Simulation summary

| Formula | Symmetry | System | Method | Remark | Result |
|---|---|---|---|---|---|
| [Ru(HO2)2(H2O)4]⁺ dissolved in water | - | octahedral, doublet, ligand bound by 2 O, protonated at O ×2; ligand, in any protonation state: peroxide | B3LYP-D4/C-PCM with 12 explicit outer waters | - | average distance from ruthenium to the oxygen donor atoms of the ligand 1.935 Å; ⟨r(Ru–OH2)⟩ 2.118 Å; number of H-bonds donated to outer-shell waters 8; number of H-bonds accepted from outer-shell waters 4 |
| transition state of the gas-phase oxidative addition NbCp(CO)3 + SiH4 → NbH(SiH3)Cp(CO)3 | - | singlet path, step 2 of 2 | ωB97X-D3(BJ) | - | imaginary frequency magnitude 209 cm⁻¹; q_Hirshfeld (first reactant fragment) 0.14 e |
| substrate-free cubic CeO2 film (Fm-3m fluorite phase, (110) orientation, 5 cation layers) | - | bare | HSE06 on r2SCAN+rVV10 geometries | not checked against measurements | specific surface energy (mean of both faces) 1.19 J/m2; energy relative to the bulk cubic (fluorite, Fm-3m) phase 620.7 meV per cation; abs(E_vac(top face) − E_vac(bottom face)) 0.00 eV |
| near-interface Si dangling bond with two O and one Si back-bonds at SiO2 on Si(001) (model 2) | - | 0.9 Å into the amorphous SiO2 from interface 1, total charge 0, reaction: Si-H + H′2 → Si-H′ + HH′ | r2SCAN+rVV10 | one path at one site in one model; the same calculation in HSE06 missed its lab check | activation energy of the forward reaction 2.23 eV; reverse energy barrier 2.34 eV; energy of reaction (final minus initial state) -0.11 eV |
| HfZrO4 | Pc | defect pair of W at the Hf position and F at the O position, an ordered alloy, in its lowest form at each charge | DD-r2SCAN | the supercell may bias an open shell's anisotropy; not checked against measurements | lowest eigenvalue of the elastic dipole tensor in charge state +1, with the Fermi level at the VBM (positive for lattice expansion) -6.8 eV; middle eigenvalue of the elastic dipole tensor, charge state +1, E_F at the valence band maximum (positive for lattice expansion) -1.7 eV; highest principal component of the elastic dipole tensor, P_max (charge state +1, Fermi level at the valence band maximum, positive for expansion of the host) 0.1 eV |
| Si44N62H26 supercell representing amorphous SiN:H with 20 at% H | - | one H2 molecule, at one cell's lowest site, centred 2.37 Å from the nearest atom of the undisturbed glass, closest contact H to H 2.38 Å | r2SCAN+rVV10 | not checked against measurements; the glass is a bond-switching model | incorporation energy relative to the isolated gas species (negative if bound) -0.16 eV; zero-point energy correction to the solution energy 0.06 eV |
| diamond-cubic Ge | Fd-3m | N on Ge's site, net spin 1 μB at charge 0 and 0 μB at charge -1, in a metastable form at charge 0 | DD-r2SCAN | other motions may carry the capture; from an extrapolated curve; such barriers missed their lab check, and real ones can be far lower | Marcus barrier for conduction-band electron capture by the 0 charge state 0.01 eV |
| adsorbate-free Ru (0001) facet | - | O atom (in CHO2; bonded to C, and to Ru of the surface) of reacted HCOOH (split into CHO2 (on Ru) and H (on Ru)), coverage 0.99 per nm² | RPBE ΔSCF on r2SCAN+rVV10 geometries | other products may be lower | Fermi-referenced O 1s XPS binding energy calibrated to a single measured peak 531.06 eV |